gaseous MoO2H2, name: dihydridodioxomolybdenum / binary-encounter-Bethe (BEB) theory on G0W0 levels//ωB97X-D3(BJ) (remark: not checked against measurements) / total electron-impact ionization cross section Q_ion(15 eV): 0.666 Å² / total electron-impact ionization cross section Q_ion(20 eV): 2.56 Å² / total electron-impact ionization cross section Q_ion(30 eV): 5.12 Å² / total electron-impact ionization cross section Q_ion(50 eV): 7.37 Å² / total electron-impact ionization cross section Q_ion(70 eV): 8.10 Å² / total electron-impact ionization cross section Q_ion(100 eV): 8.18 Å²